When Ba3FeS5 (Pnma) is calculated with r2SCAN+rVV10, the net magnetization is 0.19 T and the P(EF) is 100 %.

When K3Ce3PaS8 (R-3m) is calculated with r2SCAN+rVV10, the net magnetization is 0.11 T.

We ran r2SCAN+U on Pu3I3Cl5 (#189) and found that its net magnetization is 0.45 T and its P(EF) is 100 %.

When Sc3RhAg (#63) is calculated with r²SCAN, the net magnetization is 0.16 T and the P(EF) is 8 %.